DFT results

| formula | symmetry | case | method | result | experimental value |
|---|---|---|---|---|---|
| rhombohedral Ba2SnWO6 | R-3 | - | r2SCAN | net magnetic moment μ 0.0 μ_B/atom | - |
| tetragonal rutile VO2 | - | - | SCAN | density ρ 4.71 g/cm3 | density 4.65 g/cm³ (tetragonal, theoretical density) |
| orthorhombic HfSnO4 | Pmmm | - | HSE06 | BTE-calculated κ_latt in the direction of easiest heat flow at 300 K (DFT-HSE06) 39.37 W m-1 K-1 | - |
| orthorhombic NbTcB3 | Cmcm | - | r2SCAN | incompressibility 308 GPa | - |
| hexagonal Zr6SiB11 | P-62m | - | r2SCAN | mean atomic volume 11 Å^3/atom | - |
| monoclinic Ag2In4Se7 | C2 | - | r2SCAN+rVV10 | net magnetic moment μ 0.0 μ_B/atom | - |
| BaSr2TiO5 | P4/ncc | - | r2SCAN | mean atomic volume 16 Å^3/atom | - |
| cubic IrSbTe | P213 | - | r2SCAN | density ρ 10.94 g/cm3; energy relative to competing phases -89 meV/atom; cohesive energy 4.46 eV atom⁻¹ | density 11.2 g/cm³ (pyrite type, 298 K, ordered, X-ray density) |
| monoclinic SbNOF6 | P21 | - | r2SCAN+rVV10 | formation enthalpy -1.9 eV atom⁻¹ | - |
| BaLa3LuSi3O13 | P21 | - | r2SCAN | shear modulus μ 55 GPa; Young's modulus 144 GPa | - |
| BeB2S4 | I-4 | - | r2SCAN | formation enthalpy -0.7 eV atom⁻¹ | - |
| B1 LaP | - | temperature: 900, bands: hse06, carriers: electrons, doping: 19 | derived from AMSET without the carriers' screening of phonons (r2SCAN's bands fitted to HSE06's, with spin-orbit coupling), and from the phonons' Boltzmann equation (r2SCAN) | peak n-type ZT at 900 K with the lattice thermal conductivity scaled from 300 K 0.38 | - |